First-principles data

We ran GGA-PBEsol on MnCu2GeSe3Te (space group Cm) and found that its DOS near EF (about ±0.2 eV) is 0.235 states/eV per atom, its spin polarisation in the vicinity of the Fermi level is 8.58 % and its largest local magnetic moment (spin contribution) is 3.998 Bohr magnetons.
We ran r2SCAN+rVV10 on Al4AsS3 (space group I4/mmm) (+3.6% strain along the [001] axis, no transverse cell relaxation) and found that its DOS near EF (about ±0.2 eV) is 0.312 states/eV per atom, its elastic strain energy is 8.813 meV atom⁻¹ and its tension-positive uniaxial stress is 4.191 GPa.
When TiCo2Ge (space group Fm-3m) (+2% biaxial strain in the (110) plane) is calculated with vdW-DF-cx, the DOS near EF (about ±0.2 eV) is 0.672 states/eV per atom, the Fermi velocity averaged over the Fermi surface is 1.977 10⁵ m/s, the spin polarisation in the vicinity of the Fermi level is -10.38 % and the largest local magnetic moment (spin contribution) is 0.872 Bohr magnetons.
When FeMn2Ge (space group F-43m) is calculated with PBEsol+SOC (remark: doubtful), the DOS near EF (about ±0.2 eV) is 0.474 states/eV per atom, the largest local magnetic moment (spin contribution) is 2.845 Bohr magnetons and the largest magnitude of the atomic orbital moment μL is 0.023 Bohr magnetons.
When InTa3 (space group Cmmm) is calculated with r2SCAN+SOC, the DOS near EF (about ±0.2 eV) is 0.854 states/eV per atom, the Fermi velocity averaged over the Fermi surface is 3.991 10⁵ m/s and the E − E(P4/mmm) is 49.58 meV atom⁻¹.
When MgSc2Zn (space group Fm-3m) is calculated with HSE03, the DOS near EF (about ±0.2 eV) is 0.773 states/eV per atom, the Fermi velocity averaged over the Fermi surface is 3.235 10⁵ m/s, the Voigt–Reuss–Hill shear modulus is 39.07 GPa, the VRH Young's modulus is 96.80 GPa, the single-crystal elastic constant C11 is 86.40 GPa and the single-crystal elastic constant C12 is 49.40 GPa.
We ran GGA-PBEsol on ZrAlN2 (space group I41/amd) and found that its DOS near EF (about ±0.2 eV) is 0.231 states/eV per atom, its Voigt–Reuss–Hill shear modulus is 162.4 GPa, its VRH Young's modulus is 401.3 GPa, its single-crystal elastic constant C11 is 462.3 GPa, its single-crystal elastic constant C12 is 135.6 GPa and its single-crystal elastic constant C13 is 135.1 GPa.
When MgPt7 (space group Fm-3m) is calculated with MS2 (remark: doubtful), the DOS near EF (about ±0.2 eV) is 1.014 states/eV per atom.
When PtV3N (space group Pm-3m) is calculated with DFT-LDA, the DOS near EF (about ±0.2 eV) is 0.894 states/eV per atom.
When Al4CuIr (space group I422) is calculated with AM05, the DOS near EF (about ±0.2 eV) is 0.363 states/eV per atom.
When SnAg2Te3 (space group Imm2) is calculated with mBEEF, the DOS near EF (about ±0.2 eV) is 0.119 states/eV per atom.
We ran r2SCAN-L on Ru2Al3 (space group I4/mmm) and found that its DOS near EF (about ±0.2 eV) is 0.267 states/eV per atom.